Calculated properties

At the r2SCAN meta-GGA level, the (0001) surface of Cu2SnBr6 (space group R-3) shows a surface energy of 0.04 J/m2.
At the r2SCAN meta-GGA level, a (110)-oriented MgCd2Se2S surface (space group Cmc2_1) shows a surface energy of 0.40 J/m2.